Relaxed structures from a DFT study of perovskite BaTiO3 with 1 La for Ba and 1 K for Ba in 8 formula units; lowest arrangement found, stress-free

They can include metastable forms, forms that only their symmetry keeps from distorting, and reference structures, such as a clean host or a free molecule. Many lattices were held, and may come from another functional. Learned potentials proposed many of the starting structures, and made any amorphous part.

A crystal, started in the perovskite structure (Ba6KLaTi8O24), loosely relaxed in PBEsol with the lattice free:
{"group": "Cm", "cell": {"a": 11.235, "b": 11.205, "c": 7.925, "beta": 90.18}, "sites": [["Ba", "2a", 0.4995, 0.5, 0.0022], ["Ba", "2a", 0.4997, 0.5, 0.5011], ["Ba", "4b", 0.25, 0.2505, 0.0022], ["Ba", "4b", 0.2504, 0.2505, 0.501], ["K", "2a", 0.0002, 0.5, 0.0023], ["La", "2a", 0.4932, 0, 0.5086], ["O", "2a", 0.2518, 0.5, 0.4942], ["O", "2a", 0.2553, 0, 0.9949], ["O", "2a", 0.2558, 0.5, 0.9935], ["O", "2a", 0.2646, 0, 0.4949], ["O", "4b", 0.0051, 0.2502, 0.9941], ["O", "4b", 0.0063, 0.2575, 0.4945], ["O", "4b", 0.1286, 0.3785, 0.7377], ["O", "4b", 0.1304, 0.377, 0.2518], ["O", "4b", 0.1329, 0.1245, 0.7454], ["O", "4b", 0.1335, 0.1239, 0.2489], ["O", "4b", 0.3811, 0.3717, 0.7454], ["O", "4b", 0.3819, 0.3717, 0.2479], ["O", "4b", 0.3845, 0.1226, 0.2551], ["O", "4b", 0.3848, 0.122, 0.7362], ["Ti", "2a", 0.2415, 0.5, 0.2552], ["Ti", "2a", 0.2425, 0.5, 0.7568], ["Ti", "2a", 0.2469, 0, 0.2537], ["Ti", "2a", 0.2472, 0, 0.7586], ["Ti", "4b", 0.495, 0.2464, 0.2551], ["Ti", "4b", 0.496, 0.248, 0.7581]]}

A crystal, started in the perovskite structure (Ba6KLaTi8O24), loosely relaxed in PBEsol with the lattice free:
{"group": "R3m", "cell": {"a": 11.203, "c": 13.766}, "sites": [["Ba", "9b", 0.0008, 0.5004, 0.9909], ["Ba", "9b", 0.1669, 0.3338, 0.8247], ["K", "3a", 0, 0, 0.4899], ["La", "3a", 0, 0, 0.9841], ["O", "9b", 0.0813, 0.1626, 0.1616], ["O", "9b", 0.0837, 0.1674, 0.6655], ["O", "9b", 0.162, 0.081, 0.8359], ["O", "9b", 0.1715, 0.0858, 0.3284], ["O", "18c", 0.0011, 0.2434, 0.9973], ["O", "18c", 0.0024, 0.2551, 0.4967], ["Ti", "3a", 0, 0, 0.2358], ["Ti", "3a", 0, 0, 0.7349], ["Ti", "9b", 0.0034, 0.5017, 0.2363], ["Ti", "9b", 0.1674, 0.3348, 0.0697]]}

A crystal, started in the perovskite structure (Ba6KLaTi8O24), relaxed in PBEsol with the lattice free:
{"group": "Cm", "cell": {"a": 11.212, "b": 11.193, "c": 7.951, "beta": 90.19}, "sites": [["Ba", "2a", 0.4945, 0.5, 0.5018], ["Ba", "2a", 0.4955, 0, 0.5006], ["Ba", "4b", 0.2452, 0.2504, 0.0001], ["Ba", "4b", 0.2453, 0.2502, 0.5008], ["K", "2a", 0.4943, 0.5, 0.0003], ["La", "2a", 0.4903, 0, 0.0077], ["O", "2a", 0.2415, 0.5, 0.9925], ["O", "2a", 0.2493, 0.5, 0.4899], ["O", "2a", 0.2507, 0, 0.4912], ["O", "2a", 0.2609, 0, 0.9929], ["O", "4b", 0.0006, 0.2608, 0.9928], ["O", "4b", 0.1229, 0.3794, 0.238], ["O", "4b", 0.1247, 0.3778, 0.7467], ["O", "4b", 0.1274, 0.1258, 0.2447], ["O", "4b", 0.1278, 0.1253, 0.7457], ["O", "4b", 0.3741, 0.3716, 0.2442], ["O", "4b", 0.375, 0.3716, 0.7455], ["O", "4b", 0.3796, 0.1224, 0.7503], ["O", "4b", 0.3802, 0.1215, 0.236], ["O", "4b", 0.4993, 0.2488, 0.4905], ["Ti", "2a", 0.239, 0, 0.2534], ["Ti", "2a", 0.2395, 0, 0.757], ["Ti", "2a", 0.2406, 0.5, 0.7593], ["Ti", "2a", 0.2411, 0.5, 0.2536], ["Ti", "4b", 0.4908, 0.251, 0.7585], ["Ti", "4b", 0.491, 0.2527, 0.2535]]}

A crystal, started in the perovskite structure (Ba6KLaTi8O24), relaxed in r2SCAN+rVV10 with the lattice free:
{"group": "Cm", "cell": {"a": 11.253, "b": 11.231, "c": 7.971, "beta": 90.2}, "sites": [["Ba", "2a", 0.4946, 0.5, 0.5012], ["Ba", "2a", 0.4954, 0, 0.5001], ["Ba", "4b", 0.2454, 0.2503, 0.9999], ["Ba", "4b", 0.2454, 0.2501, 0.5003], ["K", "2a", 0.4945, 0.5, 0.0001], ["La", "2a", 0.4908, 0, 0.0059], ["O", "2a", 0.2423, 0.5, 0.9923], ["O", "2a", 0.2491, 0.5, 0.4895], ["O", "2a", 0.2504, 0, 0.491], ["O", "2a", 0.2601, 0, 0.9928], ["O", "4b", 0.0005, 0.2599, 0.9926], ["O", "4b", 0.1234, 0.3796, 0.238], ["O", "4b", 0.1248, 0.3783, 0.7479], ["O", "4b", 0.1273, 0.1252, 0.2446], ["O", "4b", 0.1277, 0.1248, 0.7462], ["O", "4b", 0.3746, 0.3716, 0.2443], ["O", "4b", 0.3753, 0.3716, 0.746], ["O", "4b", 0.3797, 0.1229, 0.751], ["O", "4b", 0.3803, 0.1221, 0.2362], ["O", "4b", 0.4993, 0.249, 0.4902], ["Ti", "2a", 0.2383, 0, 0.253], ["Ti", "2a", 0.2388, 0, 0.7571], ["Ti", "2a", 0.2405, 0.5, 0.7597], ["Ti", "2a", 0.2409, 0.5, 0.2534], ["Ti", "4b", 0.4904, 0.2514, 0.7587], ["Ti", "4b", 0.4906, 0.2529, 0.2533]]}

A crystal, started in the perovskite structure (Ba6KLaTi8O24), relaxed in LDA with the lattice free:
{"group": "Cm", "cell": {"a": 11.097, "b": 11.09, "c": 7.857, "beta": 90.08}, "sites": [["Ba", "2a", 0.4955, 0.5, 0.5002], ["Ba", "2a", 0.4961, 0, 0.4995], ["Ba", "4b", 0.246, 0.2501, 0.4996], ["Ba", "4b", 0.246, 0.2503, 0.9992], ["K", "2a", 0.4951, 0.5, 0.9995], ["La", "2a", 0.4929, 0, 0.0037], ["O", "2a", 0.2406, 0.5, 0.9942], ["O", "2a", 0.2487, 0.5, 0.4925], ["O", "2a", 0.25, 0, 0.4934], ["O", "2a", 0.26, 0, 0.9946], ["O", "4b", 0.1219, 0.3789, 0.2391], ["O", "4b", 0.123, 0.3779, 0.7488], ["O", "4b", 0.1264, 0.1261, 0.245], ["O", "4b", 0.1265, 0.1258, 0.7464], ["O", "4b", 0.3733, 0.3724, 0.2446], ["O", "4b", 0.3738, 0.3725, 0.7463], ["O", "4b", 0.3783, 0.1222, 0.7512], ["O", "4b", 0.3788, 0.1215, 0.2377], ["O", "4b", 0.4989, 0.249, 0.493], ["O", "4b", 0.4999, 0.2395, 0.9944], ["Ti", "2a", 0.2411, 0, 0.2507], ["Ti", "2a", 0.2414, 0, 0.7547], ["Ti", "2a", 0.2432, 0.5, 0.7565], ["Ti", "2a", 0.2437, 0.5, 0.2513], ["Ti", "4b", 0.4928, 0.2515, 0.7557], ["Ti", "4b", 0.493, 0.2524, 0.2509]]}
